DFT results

Q: What does HSE06 on r2SCAN+rVV10 geometries give for t-PbTiO3, 180° domain wall, (110) wall plane (at +1% biaxial strain perpendicular to the polar axis) (remark: not checked against measurements)?
A: The computed energy gap (of a single domain, on the supercell's k-mesh) is 2.90 eV, the computed energy gap (with the walls, on the supercell's k-mesh) is 2.94 eV, the VBM shift relative to a single domain is -0.04 eV and the conduction band edge energy referenced to the single-domain conduction band edge is 0.00 eV.

Q: What does HSE06 on r2SCAN+rVV10 geometries give for w-Al0.75Sc0.25N:Ga with Ga at 16.7% of cation sites ((0001) growth plane, -1% biaxial strain, disorder represented by a single quasi-random Al28Sc12Ga8N48 supercell) (remark: this method missed its lab check)?
A: The computed energy gap (counting any defect levels) is 4.91 eV.

Task: estimate the PBEsol result for the antipolar o-phase of HfO2 with space group P 2_1/b 2_1/c 2_1/a (Pbca) (0% biaxial strain relative to the polar phase's (001) plane, lowest-energy orientation for this phase) (remark: not checked against measurements).
Answer: computed energy gap 4.31 eV

Task: estimate the PBEsol result for monoclinic (P21/c) ZrO2 with Ge on 6.25% of the cation sites (clamped to the polar phase's (001) plane at -3% biaxial strain, in its own lowest orientation, one quasi-random Zr30Ge2O64 cell) (remark: not checked against measurements).
Answer: computed energy gap (counting any defect levels) 3.33 eV

Task: estimate the PBEsol result for orthorhombic Pca2₁ ZrO2 ((011)-oriented film, -2% biaxial strain) (remark: not checked against measurements).
Answer: computed energy gap 3.92 eV

Q: What does HSE06 on r2SCAN+rVV10 geometries give for orthorhombic Pca2₁ Hf0.5Zr0.5O2 (biaxially strained (-2%) (001) film, single Hf16Zr16O64 SQS, coherent polarization reversal by exchange of the polar and nonpolar spacer layers)?
A: The computed energy gap (at the transition state) is 6.01 eV.

Q: What does PBEsol give for Sc,Nb-codoped polar orthorhombic HfO2 (Pca2₁) with 3.12% Sc and 3.12% Nb on the cation sites (unstressed, disorder represented by a single Hf30ScNbO64 quasirandom cell) (remark: not checked against measurements)?
A: The computed energy gap (counting any defect levels) is 3.12 eV.

Q: What does PBEsol give for w-Al0.75Sc0.25N:Y with Y at 8.33% of cation sites ((0001) growth plane, -1% biaxial strain, disorder represented by a single quasi-random Al32Sc12Y4N48 supercell) (remark: the same calculation in HSE06 missed its lab check)?
A: The computed energy gap (counting any defect levels) is 3.25 eV.

Q: What does G0W0@r2SCAN on r2SCAN+rVV10 geometries give for wz-AlN ((0001)-oriented film, -2% biaxial strain) (remark: the same calculation in HSE06 missed its lab check)?
A: The computed energy gap is 6.83 eV.

Task: estimate the LDA result for perovskite SrTiO3 with 1 Al and 1 Nb both substituting for Ti per 4 formula units (lowest-energy arrangement identified, zero stress, space group P4/m) (remark: not checked against measurements).
Answer: computed energy gap 1.61 eV

Task: estimate the HSE06 on r2SCAN+rVV10 geometries result for polar orthorhombic (Pca21) Hf0.5Zr0.5O2 with Y on 6.25% of the cation sites and F on 3.12% of the anion sites (all stresses relaxed to zero, one SQS model Hf15Zr15Y2O62F2, homogeneous (not domain-wall) switching with polar and spacer layers swapped).
Answer: computed energy gap (at the transition state) 5.89 eV

Q: What does HSE06 on r2SCAN+rVV10 geometries give for wurtzite Al0.75Sc0.25N with La on 8.33% of the cation sites ((0001) film at -1% biaxial strain, one quasi-random Al32Sc12La4N48 cell, uniform polarization reversal through the layered hexagonal structure)?
A: The computed energy gap (at the transition state) is 2.62 eV.

Task: estimate the r2SCAN result for rock-salt AlN doped with 12.5 at.% Sc (cation basis) (unstressed, disorder represented by a single Al42Sc6N48 quasirandom cell) (remark: the same calculation in HSE06 missed its lab check).
Answer: computed energy gap (counting any defect levels) 3.07 eV

Q: What does DD-PBE0 on r2SCAN+rVV10 geometries give for SrTiO3 (perovskite, 4 f.u. cell, 1 Ba in place of Sr) (Pm phase, (111) thin film with 0% in-plane biaxial strain) (remark: not checked against measurements; for one orientation of the dopants)?
A: The computed energy gap is 3.45 eV.

Task: estimate the HSE06 on r2SCAN+rVV10 geometries result for w-AlN:Y with Y at 16.7% of cation sites ((0001)-oriented film at +3% biaxial strain, single Al40Y8N48 special quasirandom structure, lowest unconstrained polarization-switching path found for 48 formula units).
Answer: computed energy gap (at the transition state) 3.89 eV

Q: What does HSE06 on r2SCAN+rVV10 geometries give for Sr+Ti co-substituted GaN in the zinc blende structure (cation site fractions: Sr 12.5%, Ti 12.5%) (unstressed, disorder represented by a single Ga36Sr6Ti6N48 quasirandom cell) (remark: this method missed its lab check)?
A: The computed energy gap (counting any defect levels) is 2.32 eV.

Q: What does HSE06 on r2SCAN+rVV10 geometries give for wurtzite GaN with Sc on 25% of the cation sites ((0001) film at 0% biaxial strain, one quasi-random Ga36Sc12N48 cell) (remark: this method missed its lab check)?
A: The computed energy gap (counting any defect levels) is 3.66 eV.

Task: estimate the HSE06 on r2SCAN+rVV10 geometries result for vacancy-compensated Co-doped Pca2₁ HfO2, Co on 9.38% of cation sites and vacancies on 4.69% of O sites (stress-free, one Hf29Co3O61 SQS, most favourable unconstrained ferroelectric reversal path identified in a cell of 32 f.u.).
Answer: computed energy gap (at the transition state) 3.58 eV

Q: What does r2SCAN+rVV10 give for a 5-layer stack of MoS2 in AbA CaC AbA CaC AcA stacking (bottom-up stacking notation, uppercase anions) (remark: not checked against measurements)?
A: The computed energy gap is 1.10 eV.

Q: What does HSE06 on r2SCAN+rVV10 geometries give for α-PbO2-type TiO2 with 2 Sc for Ti and 1 O vacancy in 16 formula units (lowest arrangement found, stress-free, space group P1) (remark: not checked against measurements; the α-PbO2-type cell's phonons weren't tested)?
A: The computed energy gap is 4.15 eV.

Task: estimate the HSE06 on r2SCAN+rVV10 geometries result for w-AlN:B with B at 20.8% of cation sites (stress-free, one Al38B10N48 SQS, most favourable unconstrained ferroelectric reversal path identified in a cell of 48 f.u.).
Answer: computed energy gap (at the transition state) 5.33 eV

Task: estimate the r2SCAN result for Ce-substituted Hf0.5Zr0.5O2 (monoclinic, P21/c) with a Ce cation fraction of 6.25% (film constrained in plane to the (111) net of the polar phase, biaxially strained by +2%, own lowest-energy orientation, alloy modeled by one Hf15Zr15Ce2O64 SQS) (remark: not checked against measurements).
Answer: computed energy gap (counting any defect levels) 2.56 eV

Q: What does HSE06 on r2SCAN+rVV10 geometries give for w-GaN:B with B at 8.33% of cation sites (stress-free, one Ga44B4N48 SQS, most favourable unconstrained ferroelectric reversal path identified in a cell of 48 f.u.)?
A: The computed energy gap (at the transition state) is 3.29 eV.

Q: What does HSE06 give for monoclinic HfO2 (P21/c), 25% Zr on cation sites, with adjacent dopant planes stacked along the polar phase's c axis (Hf24Zr8O64 supercell, zero stress)?
A: The computed energy gap (counting any defect levels) is 5.54 eV.

Task: estimate the r2SCAN result for (In, Ta) co-doped monoclinic ZrO2 (P21/c) with 6.25% In and 6.25% Ta on the cation sites (unstressed, disorder represented by a single Zr28In2Ta2O64 quasirandom cell) (remark: not checked against measurements).
Answer: computed energy gap (counting any defect levels) 4.00 eV

Q: What does HSE06 on r2SCAN+rVV10 geometries give for silicon-doped wurtzite AlN (12.5% of the cation sites) with 4.17% compensating cation vacancies (unstressed, disorder represented by a single Al40Si6N48 quasirandom cell) (remark: this method missed its lab check)?
A: The computed energy gap (counting any defect levels) is 4.19 eV.

Q: What does PBEsol give for orthorhombic antipolar ZrO2 (space group No. 61, Pbca) containing gadolinium on 6.25% of its cation sites and charge-balancing oxygen vacancies on 1.56% of its O sites (film constrained in plane to the (001) net of the polar phase, biaxially strained by +3%, own lowest-energy orientation, alloy modeled by one Zr30Gd2O63 SQS) (remark: not checked against measurements; 4f levels left out)?
A: The computed energy gap (counting any defect levels) is 3.43 eV.

Task: estimate the HSE06 on r2SCAN+rVV10 geometries result for a 5-layer stack of BN in Ab Ca Ac Ca Ab stacking (bottom-up stacking notation, uppercase anions) (remark: not checked against measurements).
Answer: computed energy gap 5.62 eV

Q: What does PBEsol give for Si-doped tetragonal HfO2 (P42/nmc) with 6.25% of the cation sites substituted (film constrained in plane to the (001) net of the polar phase, biaxially strained by -3%, own lowest-energy orientation, alloy modeled by one Hf30Si2O64 SQS) (remark: not checked against measurements; the tetragonal cell is distorted, and is tetragonal only on average)?
A: The computed energy gap (counting any defect levels) is 4.34 eV.

Task: estimate the HSE06 on r2SCAN+rVV10 geometries result for antipolar orthorhombic (Pbca) Hf0.5Zr0.5O2 doped with 6.25 cat.% Ge (unstressed, disorder represented by a single Hf15Zr15Ge2O64 quasirandom cell) (remark: not checked against measurements).
Answer: computed energy gap (counting any defect levels) 5.13 eV

Task: estimate the LDA result for wurtzite AlN co-doped with Ca (8.33% of cation sites) and Si (8.33% of cation sites) ((0001) growth plane, -2% biaxial strain, disorder represented by a single quasi-random Al40Ca4Si4N48 supercell) (remark: the same calculation in HSE06 missed its lab check).
Answer: computed energy gap (counting any defect levels) 3.32 eV

Task: estimate the HSE06 result for monoclinic (P21/c) Hf0.5Zr0.5O2 with Ga on 3.12% of the cation sites and Ta on 3.12% of the cation sites (stress-free, one quasi-random Hf15Zr15GaTaO64 cell) (remark: not checked against measurements).
Answer: computed energy gap (counting any defect levels) 5.25 eV